First-principles data

According to PBEsol, Ca4MgTeS4 (Immm) (remark: doubtful: the cell and its end members may not have kept one structure) has an energy of mixing from Ca4MgS5 and Ca4MgTe5 in the Immm structure of 43.36 meV/atom.